[rev-vdW-DF2] GaAs (gallium arsenide), (110) surface plane, 8.0-Å-thick slab: electron affinity = 4.16 eV [lab value: electron affinity 4.07 eV (single crystal, (110) face, photoelectric threshold minus gap)]
[DFT-r2SCAN] trigonal ordered In0.5Ga0.5S [P3m1, No. 156], two-dimensional (2D) nanosheet, 4L (remark: doubtful): electron affinity = 5.31 eV
[DFT-r2SCAN] MnP-type platinum silicide, neutral Pt vacancy (V_Pt), 32 atoms/cell: density of states within about 0.4 eV of the Fermi level = 0.229 states/eV per atom
[r²SCAN+rVV10] VCrO2Cl2, sheet (remark: doubtful): ionization potential = 5.91 eV